Calculated properties

We ran r2SCAN+rVV10 on Ge2S3 (Pnma) and found that its heat of formation is -0.3 eV atom⁻¹.

We ran r2SCAN+rVV10 on Ga4Te3Se (P6_3/mmc) and found that its heat of formation is -0.5 eV atom⁻¹.

We ran r²SCAN on KMn4Ir2As2 (P4/mmm) and found that its heat of formation is -0.5 eV atom⁻¹.

We ran r²SCAN on ScTiN (P-3m1) and found that its heat of formation is -1.4 eV atom⁻¹.

We ran r²SCAN on MgGaAlTe4 (I-4) and found that its heat of formation is -0.7 eV atom⁻¹.

When LaRuSnH (Pnma) is calculated with r²SCAN, the heat of formation is -0.6 eV atom⁻¹.

When LiMg2AsI2 (P-3m1) is calculated with r2SCAN+rVV10, the heat of formation is -1.1 eV atom⁻¹.

When Mg12Zn3AlSe16 (R3m) is calculated with r²SCAN, the heat of formation is -1.3 eV atom⁻¹.

When In2Mo3O12 (Pbcn) is calculated with HSE, the heat of formation is -1.9 eV atom⁻¹.

When Cs2TiAs2 (Ibam) is calculated with r2SCAN+rVV10, the heat of formation is -0.8 eV atom⁻¹.

When ZnSe2 (P4_2/m) is calculated with r2SCAN+rVV10, the heat of formation is -0.4 eV atom⁻¹.

We ran r²SCAN on LiPrCo26Ni14Al4B12 (R3m) and found that its heat of formation is -0.2 eV atom⁻¹.

We ran r²SCAN on CeUSb2 (P-3m1) and found that its heat of formation is -0.9 eV atom⁻¹.

When InGaN2 (R3m) is calculated with HSE, the heat of formation is -0.2 eV atom⁻¹.

We ran GGA-PBEsol on PdPt4Au (C2/m) and found that its heat of formation is 0.0 eV atom⁻¹.

When Mo2Ge2C (P6_3/mmc) is calculated with r²SCAN, the heat of formation is 0.0 eV atom⁻¹.

When Al3SbBr6 (P2_1) is calculated with r2SCAN+rVV10, the heat of formation is -1.0 eV atom⁻¹.

When SrAl2C2 (I4/mmm) is calculated with r²SCAN, the heat of formation is -0.2 eV atom⁻¹.

We ran r²SCAN on Mn2Co8Ir10B (P63/mmc) and found that its heat of formation is 0.0 eV atom⁻¹.

We ran r²SCAN on BiGaHfSnO8 (Imm2) and found that its heat of formation is -2.1 eV atom⁻¹.

When Sr3BiO (Pm-3m) is calculated with r2SCAN+rVV10, the heat of formation is -1.7 eV atom⁻¹.

When SrCO3 (strontianite, Pnma) is measured, the formation enthalpy is -2.525 eV/atom (298 K). We ran r2SCAN+rVV10 on SrCO3 (R3m) and found that its heat of formation is -2.5 eV atom⁻¹.

We ran r²SCAN on La4Cu3Si3I (P-6m2) and found that its heat of formation is -0.8 eV atom⁻¹.

We ran r²SCAN on PdO2 (Pnnm) and found that its heat of formation is -0.4 eV atom⁻¹.